Simulation summary

Calculations on a Hf–Ta defect pair (HfZr–TaZr) in m-O$_{2}$Zr (charge 0, spin 1/2, about C1 symmetry, nucleus: Zr with 7 O at 2.05 to 2.29 Å, 3.44 Å from the atom with the most spin) with DD-PBE0 on HSE06 geometries (remark: hardly checked against measurements for such a metal; the isotropic part is numerically unsure by about 3 MHz; the isotropic part lacks core polarization) yield an a$_{iso}$(⁹¹Zr) of -13.0 MHz.